Simulation summary

Task: estimate the HSE06 on r2SCAN geometries result for an In atom (bonded to 6 O; 2.80 Å from the defect) at an O vacancy with one H 3.1 Å away (charge -1; as H on metal; the missing O was bonded to 4 In; the metals nearest to the vacant site are In at 1.7 Å, In at 1.9 Å, In at 2.2 Å, In at 3.1 Å and In at 3.7 Å) in amorphous In-Ga-Zn oxide (In:Ga:Zn = 10:1:1) (remark: such values missed their lab check, which had only other elements; a learned potential made the glass; it may ionize in a larger cell; metals trap two of the electrons, and in HSE06 such forms are almost never as stable as charge +1).
Answer: indium-115 quadrupolar coupling C_Q 339 MHz

Q: What does LAK on r2SCAN geometries give for an In atom (bonded to 6 O; 2.58 Å from the defect) at interstitial H (charge +1; as a hydroxyl; nearest metals In at 2.4 Å, In at 2.6 Å, In at 2.7 Å, Ga at 2.8 Å and Ga at 2.8 Å) in amorphous oxide with a metal composition of In:Ga:Zn = 4:1:1 (remark: such values missed their lab check, which had only other elements; a learned potential made the glass; includes a lasting rearrangement of the glass)?
A: The indium-115 quadrupolar coupling C_Q is -47 MHz.

Q: What does r2SCAN meta-GGA give for an In atom (with a share of the trapped electrons; neighbours O at 2.15, 2.21, 2.28 and 2.63 Å; nearest metal In at 2.77 Å; 3.51 Å from the defect) at interstitial H (charge -1; as a hydroxyl; nearest metals Ga at 2.4 Å, Ga at 2.4 Å, Ga at 2.5 Å, Ga at 2.7 Å and In at 2.9 Å) in amorphous In-Ga oxide (In:Ga = 1:2) (remark: such values missed their lab check, which had only other elements; a learned potential made the glass; metals trap two of the electrons, and in HSE06 such forms are almost never as stable as charge +1; includes a lasting rearrangement of the glass)?
A: The indium-115 quadrupolar coupling C_Q is -421 MHz and the ηQ is 0.34.

Q: What does r2SCAN meta-GGA give for an In atom (bonded to 6 O at 2.14 to 2.45 Å) in amorphous oxide with a metal composition of In:Ga:Zn = 2:3:1 (defect-free, quenched sample 8) (remark: such values missed their lab check, which had only other elements; a learned potential made the glass)?
A: The indium-115 quadrupolar coupling C_Q is 210 MHz and the ηQ is 0.66.

Q: What does r2SCAN meta-GGA give for an In atom (bonded to 6 O at 2.15 to 2.35 Å) in In-Zn-O in the amorphous phase (In:Zn at. ratio 2:1) (defect-free, quenched sample 5) (remark: such values missed their lab check, which had only other elements; a learned potential made the glass)?
A: The indium-115 quadrupolar coupling C_Q is -189 MHz and the ηQ is 0.64.

Q: What does r2SCAN meta-GGA give for an In atom (with a share of the trapped electrons; neighbours O at 2.13, 2.29, 2.34, 2.56 and 2.57 Å; nearest metal Zn at 2.61 Å; 2.85 Å from the defect) at interstitial H (charge -1; as a hydroxyl; nearest metals Zn at 2.5 Å, Zn at 2.6 Å, Zn at 2.6 Å, Ga at 2.7 Å and In at 2.7 Å) in amorphous oxide with a metal composition of In:Ga:Zn = 2:1:3 (remark: such values missed their lab check, which had only other elements; a learned potential made the glass; it may ionize in a larger cell; metals trap two of the electrons, and in HSE06 such forms are almost never as stable as charge +1)?
A: The indium-115 quadrupolar coupling C_Q is -312 MHz and the ηQ is 0.42.

Task: estimate the HSE06 on r2SCAN geometries result for an In atom (bonded to 6 O; 2.61 Å from the defect) at interstitial H (charge -1; as a hydroxyl; nearest metals In at 2.5 Å, In at 2.6 Å, In at 2.7 Å, In at 2.9 Å and In at 3.0 Å) in amorphous In2O3 (remark: such values missed their lab check, which had only other elements; a learned potential made the glass; it may ionize in a larger cell; metals trap two of the electrons, and in HSE06 such forms are almost never as stable as charge +1).
Answer: indium-115 quadrupolar coupling C_Q -146 MHz

Q: What does LAK on r2SCAN geometries give for an In atom (with a share of the trapped electrons; neighbours O at 2.09, 2.10, 2.12 and 2.22 Å; nearest metal In at 2.90 Å; 1.9 Å from the defect) at an O vacancy (charge 0; the missing O was bonded to 4 In; nearest metals In at 1.9 Å, In at 1.9 Å, In at 2.3 Å, In at 2.4 Å and In at 3.8 Å) in In-Zn-O in the amorphous phase (In:Zn at. ratio 5:1) (remark: such values missed their lab check, which had only other elements; a learned potential made the glass; it may ionize in a larger cell)?
A: The indium-115 quadrupolar coupling C_Q is -76 MHz and the ηQ is 0.77.

Task: estimate the HSE06 on r2SCAN geometries result for an In atom (bonded to 5 O; 3.29 Å from the defect) at an O vacancy holding one H (charge +1; as H on metal; the missing O was bonded to 1 In and 2 Ga; nearest metals Ga at 1.8 Å, Ga at 2.2 Å, In at 3.3 Å, In at 3.4 Å and Ga at 3.5 Å) in amorphous oxide with a metal composition of In:Ga:Zn = 1:2:1 (remark: such values missed their lab check, which had only other elements; a learned potential made the glass).
Answer: indium-115 quadrupolar coupling C_Q 304 MHz

Task: estimate the HSE06 on r2SCAN geometries result for an In atom (bonded to 5 O; 2.64 Å from the defect) at an O vacancy (charge +2; the missing O was bonded to 4 In; nearest metals In at 2.4 Å, In at 2.4 Å, In at 2.6 Å, In at 2.7 Å and Ga at 3.3 Å) in amorphous oxide with a metal composition of In:Ga:Zn = 3:2:1 (remark: such values missed their lab check, which had only other elements; a learned potential made the glass; includes a lasting rearrangement of the glass).
Answer: indium-115 quadrupolar coupling C_Q 248 MHz

Task: estimate the HSE06 on r2SCAN geometries result for an In atom (with a share of the trapped electrons; neighbours O at 2.15, 2.19, 2.23, 2.25 and 2.51 Å; nearest metal Ga at 2.87 Å; 5.15 Å from the defect) at interstitial H (charge -1; as a hydroxyl; nearest metals In at 2.4 Å, In at 2.6 Å, In at 2.8 Å, In at 2.8 Å and In at 3.5 Å) in In-Ga-O in the amorphous phase (In:Ga at. ratio 3:1) (remark: such values missed their lab check, which had only other elements; a learned potential made the glass; it may ionize in a larger cell; metals trap two of the electrons, and in HSE06 such forms are almost never as stable as charge +1; includes a lasting rearrangement of the glass).
Answer: indium-115 quadrupolar coupling C_Q -228 MHz and ηQ 0.84

Q: What does LAK on r2SCAN geometries give for an In atom (bonded to 5 O; 3.51 Å from the defect) at an O vacancy holding one H (charge -1; as H on metal; the missing O was bonded to 2 In and 2 Zn; nearest metals Zn at 1.7 Å, In at 2.2 Å, Zn at 2.3 Å, In at 2.6 Å and Zn at 3.7 Å) in amorphous In-Ga-Zn oxide (In:Ga:Zn = 3:1:1) (remark: such values missed their lab check, which had only other elements; a learned potential made the glass; it may ionize in a larger cell; metals trap two of the electrons, and in HSE06 such forms are almost never as stable as charge +1)?
A: The indium-115 quadrupolar coupling C_Q is 213 MHz.

Q: What does LAK on r2SCAN geometries give for an In atom (bonded to 6 O; 3.49 Å from the defect) at an O vacancy holding one H (charge +1; as H on metal; the missing O was bonded to 1 In, 1 Ga and 1 Zn; nearest metals Ga at 1.7 Å, Zn at 1.8 Å, In at 2.3 Å, Zn at 3.4 Å and In at 3.5 Å) in amorphous oxide with a metal composition of In:Ga:Zn = 5:1:3 (remark: such values missed their lab check, which had only other elements; a learned potential made the glass)?
A: The indium-115 quadrupolar coupling C_Q is -137 MHz.

Task: estimate the HSE06 on r2SCAN geometries result for an In atom (bonded to 5 O; 3.31 Å from the defect) at an O vacancy with one H 2.3 Å away (charge -1; as H on metal; the missing O was bonded to 1 In, 1 Ga and 1 Zn; the metals nearest to the vacant site are Ga at 1.6 Å, In at 1.8 Å, Zn at 2.6 Å, Zn at 2.9 Å and Ga at 3.4 Å) in amorphous oxide with a metal composition of In:Ga:Zn = 2:1:1 (remark: such values missed their lab check, which had only other elements; a learned potential made the glass; metals trap two of the electrons, and in HSE06 such forms are almost never as stable as charge +1).
Answer: indium-115 quadrupolar coupling C_Q 295 MHz

Q: What does LAK on r2SCAN geometries give for an In atom (bonded to 5 O; 3.78 Å from the defect) at an O vacancy holding one H (charge -1; as H on metal; the missing O was bonded to 4 Zn; nearest metals Zn at 1.8 Å, Zn at 1.9 Å, Zn at 2.1 Å, Zn at 2.1 Å and Ga at 3.5 Å) in amorphous oxide with a metal composition of In:Ga:Zn = 5:1:6 (remark: such values missed their lab check, which had only other elements; a learned potential made the glass; it may ionize in a larger cell; metals trap two of the electrons, and in HSE06 such forms are almost never as stable as charge +1)?
A: The indium-115 quadrupolar coupling C_Q is -230 MHz.

Q: What does HSE06 on r2SCAN geometries give for an In atom (bonded to 5 O at 2.08 to 2.22 Å) in amorphous oxide with a metal composition of In:Ga:Zn = 1:3:2 (defect-free, quenched sample 6) (remark: such values missed their lab check, which had only other elements; a learned potential made the glass)?
A: The indium-115 quadrupolar coupling C_Q is -202 MHz.

Q: What does r2SCAN meta-GGA give for an In atom (bonded to 6 O; to 4 O without the defect; 2.60 Å from the defect) at interstitial H (charge +1; as a hydroxyl; nearest metals Zn at 2.4 Å, Zn at 2.5 Å, In at 2.6 Å, In at 2.9 Å and Zn at 2.9 Å) in amorphous In-Zn oxide (In:Zn = 1:3) (remark: such values missed their lab check, which had only other elements; a learned potential made the glass; includes a lasting rearrangement of the glass)?
A: The indium-115 quadrupolar coupling C_Q is -221 MHz and the ηQ is 0.89.

Task: estimate the LAK on r2SCAN geometries result for an In atom (bonded to 5 O; 3.07 Å from the defect) at interstitial H (charge +1; as a hydroxyl; nearest metals Ga at 2.4 Å, Ga at 2.4 Å, Ga at 2.7 Å, In at 3.1 Å and Ga at 3.1 Å) in amorphous oxide with a metal composition of In:Ga:Zn = 1:4:1 (remark: such values missed their lab check, which had only other elements; a learned potential made the glass).
Answer: indium-115 quadrupolar coupling C_Q 149 MHz

Q: What does r2SCAN meta-GGA give for an In atom (bonded to 5 O; 3.53 Å from the defect) at interstitial H (charge -1; as H on metal; nearest metals Ga at 1.5 Å, In at 2.0 Å, In at 2.8 Å, Ga at 3.1 Å and In at 3.5 Å) in In-Ga-O in the amorphous phase (In:Ga at. ratio 1:1) (remark: such values missed their lab check, which had only other elements; a learned potential made the glass; usually not the lowest form at this charge)?
A: The indium-115 quadrupolar coupling C_Q is 311 MHz and the ηQ is 0.45.

Q: What does LAK on r2SCAN geometries give for an In atom (bonded to 6 O; 3.51 Å from the defect) at an O vacancy (charge +2; the missing O was bonded to 2 In and 1 Ga; nearest metals In at 2.2 Å, In at 2.2 Å, Ga at 2.9 Å, In at 3.1 Å and Ga at 3.2 Å) in In-Ga-O in the amorphous phase (In:Ga at. ratio 2:1) (remark: such values missed their lab check, which had only other elements; a learned potential made the glass)?
A: The indium-115 quadrupolar coupling C_Q is 149 MHz.

Q: What does r2SCAN meta-GGA give for an In atom (bonded to 5 O; 3.92 Å from the defect) at an O vacancy with one H 2.2 Å away (charge -1; as H on metal; the missing O was bonded to 2 In and 1 Zn; the metals nearest to the vacant site are In at 1.6 Å, In at 1.8 Å, Zn at 2.3 Å, In at 3.2 Å and In at 3.3 Å) in In-Zn-O in the amorphous phase (In:Zn at. ratio 1:1) (remark: such values missed their lab check, which had only other elements; a learned potential made the glass; the structure isn't a minimum in HSE06; it may ionize in a larger cell; metals trap two of the electrons, and in HSE06 such forms are almost never as stable as charge +1)?
A: The indium-115 quadrupolar coupling C_Q is -201 MHz and the ηQ is 0.16.

Q: What does LAK on r2SCAN geometries give for an In atom (bonded to 5 O; 3.42 Å from the defect) at an O vacancy holding one H (charge -1; as H on metal; the missing O was bonded to 2 Ga and 1 Zn; nearest metals Ga at 1.4 Å, Zn at 1.9 Å, Ga at 2.3 Å, Ga at 3.0 Å and Zn at 3.4 Å) in amorphous InGaZnO4 (remark: such values missed their lab check, which had only other elements; a learned potential made the glass; it may ionize in a larger cell; metals trap two of the electrons, and in HSE06 such forms are almost never as stable as charge +1)?
A: The indium-115 quadrupolar coupling C_Q is 140 MHz.

Task: estimate the HSE06 on r2SCAN geometries result for an In atom (with a share of the trapped electrons; neighbours O at 2.14, 2.16, 2.18 and 2.32 Å; nearest metal Ga at 2.58 Å; 4.2 Å from the defect) at interstitial H (charge -1; as a hydroxyl; nearest metals Zn at 2.5 Å, Ga at 2.5 Å, Zn at 2.6 Å, Ga at 2.7 Å and Zn at 2.8 Å) in amorphous In-Ga-Zn oxide (In:Ga:Zn = 1:1:2) (remark: such values missed their lab check, which had only other elements; a learned potential made the glass; metals trap two of the electrons, and in HSE06 such forms are almost never as stable as charge +1; includes a lasting rearrangement of the glass).
Answer: indium-115 quadrupolar coupling C_Q 259 MHz and ηQ 0.72